Computed values

We ran r²SCAN+rVV10 on HfSe₃(001) with a HfS₂(0001) overlayer and found that its work of separation is 0.263 J/m2, its shortest interatomic distance across the interface is 3.50 Å and its interface dipole Δ is 0.101 eV.
We ran r²SCAN+rVV10 on TiSi₂(111) [Fddd] with an Au(111) overlayer and found that its work of separation is 2.12 J/m2, its shortest interatomic distance across the interface is 2.34 Å and its contact potential across the interface is 0.625 eV.